Compound & System & Functional & Remark & Shift in adsorption energy vs. the clean surface (positive if weaker) [eV] \\
\hline
O adatom on Mo(110) precovered with 11.4 O atoms per nm² & A = 1.75 nm² & rev-vdW-DF2 & this method missed its lab check on clean surfaces; the layer rearranges into a lower form than its reference; the clean surface's cell may differ in width & 0.81 \\
H$_{2}$ on Ru(0001) precovered with 1.3 ethylbenzene molecules per nm² & 1.59 nm² cell, PhEt: ethylbenzene & r²SCAN+rVV10//rev-vdW-DF2 & the same calculation in rev-vdW-DF2 missed its lab check on clean surfaces; it may split as it lands; the clean surface's cell may differ in width & 0.03 \\